Formula, Space group, Case, Method, Remark, Enthalpy relative to the trigonal prismatic 2H phase [meV/atom]
1T-molybdenum ditelluride, "P-3m1, #164", at 1 GPa, PW91, doubtful: it includes the strain energy of another functional's geometry, 165.4
tungsten disulphide, "Pa-3, #205", at 1 GPa, LAK, doubtful: it includes the strain energy of another functional's geometry, 739.2